Task: estimate the r2SCAN result for Cu₃Pt₄Ge (#139).
Answer: bulk elastic modulus 213 GPa

Task: estimate the r2SCAN result for NdC₆N₉ (#63).
Answer: bulk elastic modulus 32 GPa

Q: What does r2SCAN give for Ga₆RuSr₂ (#164)?
A: The bulk elastic modulus is 58 GPa.

Task: estimate the r²SCAN+U result for VNaCs₂F₆ (#12).
Answer: bulk elastic modulus 39 GPa

Q: What does r2SCAN give for CrLiCsO₄ (#14)?
A: The bulk elastic modulus is 30 GPa.

Task: estimate the r²SCAN+rVV10 result for GdCsS₂ (#194).
Answer: bulk elastic modulus 46 GPa

Q: What does r2SCAN give for BaYMn4P4 (P4/mmm)?
A: The bulk elastic modulus is 62 GPa.

Task: estimate the r²SCAN+U result for U₂CoO₆ (#150).
Answer: bulk elastic modulus 151 GPa

Task: estimate the r2SCAN result for Zr2Co2Ge2C (C2/m).
Answer: bulk elastic modulus 167 GPa

Q: What does r2SCAN give for Cu₄YLa₃ (#123)?
A: The bulk elastic modulus is 61 GPa.

Task: estimate the r2SCAN result for InCr5Se8 (C2/m).
Answer: bulk elastic modulus 52 GPa

Task: estimate the r2SCAN result for Rh2AlSi (Cmcm).
Answer: bulk elastic modulus 208 GPa